Computed values

## gas-phase reaction BMe2(NMe2) → BHMe2 + MeN=CH2
ωB97M-V//PBE0-D3(BJ) results
remark: not checked against measurements
298 K reaction enthalpy: 228.0 kJ/mol
reaction Gibbs free energy at 298 K and 1 bar: 175 kJ/mol
reaction Gibbs free energy at 500 K and 1 bar: 139 kJ/mol
reaction Gibbs free energy at 700 K and 1 bar: 103 kJ/mol

## α-aluminium oxide (R-3c), carbon-hydrogen pair (C_O–H_i), charge -1, atom: Al with 5 O at 1.87 to 2.09 Å and 1 C at 1.88 Å, 1.9 Å from the defect
r2SCAN ΔSCF results
remark: such values missed their lab check, which had only other elements
change in aluminum 2p binding energy from its perfect-crystal value: -1.58 eV
initial-state contribution to the Al 2p core-level shift relative to the perfect crystal: -1.39 eV
screening contribution to the Al 2p binding-energy shift with respect to the pristine crystal: -0.19 eV

## hydroxylated β-Ga2O3(010) (initially 5.8 terminal and 5.8 bridging OH/nm²) with 5.8 OH/nm² replaced by F, removal of one surface atom as GaF3(g), simulation cell with a 1.37 nm² cross-section parallel to the surface
r2SCAN+rVV10 results
remark: not checked against measurements; an upper bound
ΔE_removal at the most favorable site found, with any ligands drawn from the surface: 5.32 eV

## substrate-free HfO2 film 5 cation layers thick, cut parallel to the (-111) plane of the monoclinic P21/c crystal, clean surface
r2SCAN+rVV10 results
remark: not checked against measurements
cation Bader charge averaged over cation layer 1 on both sides (layer 1 = outermost): 2.62 e
cation Bader charge averaged over cation layer 2 on both sides (layer 1 = outermost): 2.66 e
cation Bader charge averaged over cation layer 3 on both sides (layer 1 = outermost): 2.66 e

## bare TiSi2 (001) substrate (C54 phase), N atom (bonded to N, and to Si and 2 Ti of the surface; one of 2 alike) of intact adsorbed N2, adsorbed at a surface density of 0.64 × 10¹⁴ per cm²
PBEsol ΔSCF on r2SCAN+rVV10 geometries results
remark: not checked against measurements; the thin slab distorts; the surface is metastable, as it has a lower form; a bond of the surface opens
shift in the nitrogen 1s binding energy with respect to nitrogen bonded to nitrogen in gaseous N2, once the adsorbate-free surface's work function is added: -7.72 eV

## aqueous-phase ligand substitution ([Cu(H2O)4]⁺ + C6H15NO3 → [Cu(C6H15NO3)(H2O)]⁺ + 3 H2O), ligand, in any protonation state: triethanolamine
LC-ωPBE-D3(BJ)/SMD//B3LYP-D4 with no outer waters results
remark: the same calculation in ωB97M-V/SMD missed its lab check; the method's mean absolute error on like measurements is 8.8 log units
common logarithm of the equilibrium binding constant at 25 °C: 9.8

## hexagonal boron nitride, silicon in an interstitial position
G₀W₀@r2SCAN + r2SCAN+rVV10 relaxation energies results
remark: a lower state may be missing; an unsure finite-size correction; the host's gap may be too narrow; not converged with the cell's size; not checked against measurements
(+2/+1) level relative to the valence band maximum: 2.71 eV

## amorphous Ga-Zn-O with Ga:Zn = 1:1, O atom (bonded to 3 Ga; 3.08 Å from the defect) at an O vacancy holding two H (charge 0; as two H on metals; the missing O was bonded to 2 Ga and 1 Zn; nearest metals Ga at 1.8 Å, Zn at 1.9 Å, Ga at 2.2 Å, Zn at 3.2 Å and Ga at 3.2 Å)
r²SCAN results
remark: not checked against measurements; a learned potential made the glass; with the core hole its sign may differ
initial-state O 1s core-level shift (CLS) from the mean O binding energy in the defect-free film: -0.06 eV
defect-induced initial-state shift in the O 1s binding energy of the same atom: -0.31 eV